Cl4KOOs [C2/m, no. 12], +0.8% uniaxial strain along [010] by rev-vdW-DF2 => magnetic moment per atom 0.13 μ_B/atom